Simulation summary

## GaN, lithium incorporated on the gallium sublattice, charge -2, C3v symmetry, local vibrational mode: the 7th highest of 7, in a phonon gap
r2SCAN results
proportion of the vibrational mode's kinetic energy carried by an N neighbour 2.02 Å away from the Li of the defect (3rd greatest share of 3 such neighbours): 0.02
inclination to the c axis of the motion of the lithium atom in the defect: 4 degrees